Calculated properties

## MgCdZnO3 (P3m1)
HSE06@PBE results
calculated band gap: 2.51 eV